Simulation summary

## K<sub>2</sub>O<sub>12</sub>PbTe<sub>3</sub> in R-3m, #166
DFT-r2SCAN results
average atomic basin volume of potassium from Bader analysis: 23.2 Å3
average atomic basin volume of lead from Bader analysis: 13.5 Å3
average atomic basin volume of tellurium from Bader analysis: 8.4 Å3
average atomic basin volume of oxygen from Bader analysis: 15.4 Å3

## Cs4OsO6 in R-3c
DFT-r2SCAN results
average atomic basin volume of cesium from Bader analysis: 35.6 Å3
average atomic basin volume of osmium from Bader analysis: 8.8 Å3
average atomic basin volume of oxygen from Bader analysis: 15.7 Å3

## Br<sub>6</sub>CeLiPb in P-31c, #163
r2SCAN+U results
average atomic basin volume of lithium from Bader analysis: 4.0 Å3
average atomic basin volume of lead from Bader analysis: 25.9 Å3
average atomic basin volume of cerium from Bader analysis: 21.1 Å3
average atomic basin volume of bromine from Bader analysis: 40.7 Å3

## half-Heusler RhSbU
DFT-r2SCAN results
average atomic basin volume of uranium from Bader analysis: 22.0 Å3
average atomic basin volume of rhodium from Bader analysis: 21.0 Å3
average atomic basin volume of antimony from Bader analysis: 27.8 Å3

## YAu4Si2 in Cmmm
DFT-r2SCAN results
average atomic basin volume of yttrium from Bader analysis: 15.3 Å3
average atomic basin volume of gold from Bader analysis: 21.1 Å3
average atomic basin volume of silicon from Bader analysis: 14.0 Å3

## CsCl-type MgTl
DFT-r2SCAN results
average atomic basin volume of magnesium from Bader analysis: 8.6 Å3
average atomic basin volume of thallium from Bader analysis: 39.2 Å3

## Br<sub>8</sub>CsPb<sub>2</sub>V in P-1, #2
r2SCAN+U+rVV10 results
average atomic basin volume of cesium from Bader analysis: 38.5 Å3
average atomic basin volume of lead from Bader analysis: 25.6 Å3
average atomic basin volume of vanadium from Bader analysis: 10.2 Å3
average atomic basin volume of bromine from Bader analysis: 37.1 Å3

## Al<sub>2</sub>B<sub>2</sub>Mn<sub>5</sub>Si in P4/mbm, #127
DFT-r2SCAN results
average atomic basin volume of manganese from Bader analysis: 12.0 Å3
average atomic basin volume of aluminum from Bader analysis: 6.9 Å3
average atomic basin volume of silicon from Bader analysis: 12.9 Å3
average atomic basin volume of boron from Bader analysis: 10.2 Å3

## AlIn<sub>8</sub>Mg<sub>2</sub> in P4/mmm, #123
DFT-r2SCAN results
average atomic basin volume of magnesium from Bader analysis: 8.5 Å3
average atomic basin volume of indium from Bader analysis: 29.3 Å3
average atomic basin volume of aluminum from Bader analysis: 18.0 Å3

## AcCs<sub>3</sub>O<sub>8</sub>P<sub>2</sub> in P2<sub>1</sub>/m, #11
DFT-r2SCAN results
average atomic basin volume of cesium from Bader analysis: 31.6 Å3
average atomic basin volume of actinium from Bader analysis: 21.9 Å3
average atomic basin volume of phosphorus from Bader analysis: 2.8 Å3
average atomic basin volume of oxygen from Bader analysis: 16.0 Å3

## Mo<sub>2</sub>PdTa<sub>3</sub> in P4/mmm, #123
DFT-r2SCAN results
average atomic basin volume of tantalum from Bader analysis: 15.3 Å3
average atomic basin volume of molybdenum from Bader analysis: 17.5 Å3
average atomic basin volume of palladium from Bader analysis: 19.2 Å3

## I<sub>7</sub>In<sub>4</sub>Sc in C2/m, #12
r2SCAN+rVV10 results
average atomic basin volume of scandium from Bader analysis: 11.2 Å3
average atomic basin volume of indium from Bader analysis: 32.2 Å3
average atomic basin volume of iodine from Bader analysis: 46.2 Å3

## AlAuSe<sub>2</sub> in Ibam, #72
r2SCAN+rVV10 results
average atomic basin volume of gold from Bader analysis: 25.8 Å3
average atomic basin volume of aluminum from Bader analysis: 6.2 Å3
average atomic basin volume of selenium from Bader analysis: 32.0 Å3

## MgPt<sub>9</sub>Zn<sub>2</sub> in P4/mmm, #123
DFT-r2SCAN results
average atomic basin volume of magnesium from Bader analysis: 4.9 Å3
average atomic basin volume of platinum from Bader analysis: 17.2 Å3
average atomic basin volume of zinc from Bader analysis: 9.7 Å3

## Ga<sub>2</sub>P<sub>2</sub>Sr in P2<sub>1</sub>/c, #14
DFT-r2SCAN results
average atomic basin volume of strontium from Bader analysis: 19.9 Å3
average atomic basin volume of gallium from Bader analysis: 16.7 Å3
average atomic basin volume of phosphorus from Bader analysis: 29.7 Å3

## CMg<sub>2</sub>SbSc in P4/mmm, #123
DFT-r2SCAN results
average atomic basin volume of scandium from Bader analysis: 11.2 Å3
average atomic basin volume of magnesium from Bader analysis: 6.0 Å3
average atomic basin volume of carbon from Bader analysis: 22.8 Å3
average atomic basin volume of antimony from Bader analysis: 42.6 Å3

## FeMn<sub>5</sub>O<sub>12</sub> in C2/m, #12
r2SCAN+U+rVV10 results
average atomic basin volume of manganese from Bader analysis: 6.8 Å3
average atomic basin volume of iron from Bader analysis: 6.9 Å3
average atomic basin volume of oxygen from Bader analysis: 12.2 Å3

## Sr5Cr3F19 in P1
r2SCAN+U results
average atomic basin volume of strontium from Bader analysis: 17.0 Å3
average atomic basin volume of chromium from Bader analysis: 7.6 Å3
average atomic basin volume of fluorine from Bader analysis: 14.4 Å3

## Pm<sub>2</sub>Rb<sub>2</sub>S<sub>6</sub>U in C2/m, #12
r2SCAN+rVV10 results
average atomic basin volume of rubidium from Bader analysis: 28.9 Å3
average atomic basin volume of promethium from Bader analysis: 18.6 Å3
average atomic basin volume of uranium from Bader analysis: 19.7 Å3
average atomic basin volume of sulfur from Bader analysis: 34.5 Å3

## Cu2MnO4 in I41/amd
r2SCAN+U results
average atomic basin volume of copper from Bader analysis: 9.0 Å3
average atomic basin volume of manganese from Bader analysis: 11.1 Å3
average atomic basin volume of oxygen from Bader analysis: 12.6 Å3

## orthorhombic DyMnO<sub>3</sub>
r2SCAN+U results
average atomic basin volume of dysprosium from Bader analysis: 12.9 Å3
average atomic basin volume of manganese from Bader analysis: 7.7 Å3
average atomic basin volume of oxygen from Bader analysis: 12.0 Å3

## TmP5 in P21/m
DFT-r2SCAN results
average atomic basin volume of thulium from Bader analysis: 15.7 Å3
average atomic basin volume of phosphorus from Bader analysis: 20.7 Å3

## BeCdO<sub>2</sub> in Pna2<sub>1</sub>, #33
DFT-r2SCAN results
average atomic basin volume of cadmium from Bader analysis: 14.8 Å3
average atomic basin volume of beryllium from Bader analysis: 1.4 Å3
average atomic basin volume of oxygen from Bader analysis: 12.9 Å3

## stannite CdCu<sub>2</sub>Se<sub>4</sub>Sn in I-42m, #121
DFT-r2SCAN results
average atomic basin volume of copper from Bader analysis: 15.6 Å3
average atomic basin volume of cadmium from Bader analysis: 21.9 Å3
average atomic basin volume of tin from Bader analysis: 22.2 Å3
average atomic basin volume of selenium from Bader analysis: 30.3 Å3

## AsSeY in Pnma, #62
DFT-r2SCAN results
average atomic basin volume of yttrium from Bader analysis: 14.8 Å3
average atomic basin volume of arsenic from Bader analysis: 23.8 Å3
average atomic basin volume of selenium from Bader analysis: 28.8 Å3

## Au<sub>2</sub>BiSbSr in P2<sub>1</sub>/m, #11
r2SCAN+rVV10 results
average atomic basin volume of strontium from Bader analysis: 20.6 Å3
average atomic basin volume of gold from Bader analysis: 27.1 Å3
average atomic basin volume of bismuth from Bader analysis: 30.0 Å3
average atomic basin volume of antimony from Bader analysis: 26.9 Å3

## Cu2Au6Al in C2/m
DFT-r2SCAN results
average atomic basin volume of copper from Bader analysis: 11.4 Å3
average atomic basin volume of gold from Bader analysis: 19.0 Å3
average atomic basin volume of aluminum from Bader analysis: 6.5 Å3

## MnPd12Cu3 in P4/mmm
DFT-r2SCAN results
average atomic basin volume of manganese from Bader analysis: 10.6 Å3
average atomic basin volume of palladium from Bader analysis: 15.4 Å3
average atomic basin volume of copper from Bader analysis: 11.2 Å3

## BiHfZr in P4/nmm, #129
DFT-r2SCAN results
average atomic basin volume of hafnium from Bader analysis: 19.2 Å3
average atomic basin volume of zirconium from Bader analysis: 18.9 Å3
average atomic basin volume of bismuth from Bader analysis: 32.3 Å3

## CaGaNiSi in R3m, #160
DFT-r2SCAN results
average atomic basin volume of calcium from Bader analysis: 14.6 Å3
average atomic basin volume of nickel from Bader analysis: 17.3 Å3
average atomic basin volume of gallium from Bader analysis: 22.0 Å3
average atomic basin volume of silicon from Bader analysis: 19.7 Å3

## Ba<sub>3</sub>InP in C2/m, #12
r2SCAN+rVV10 results
average atomic basin volume of barium from Bader analysis: 34.7 Å3
average atomic basin volume of indium from Bader analysis: 60.1 Å3
average atomic basin volume of phosphorus from Bader analysis: 42.2 Å3

## H<sub>9</sub>Rb<sub>3</sub>Rh<sub>2</sub> in P6<sub>3</sub>/mmc, #194
DFT-r2SCAN results
average atomic basin volume of rubidium from Bader analysis: 29.1 Å3
average atomic basin volume of rhodium from Bader analysis: 18.9 Å3
average atomic basin volume of hydrogen from Bader analysis: 10.4 Å3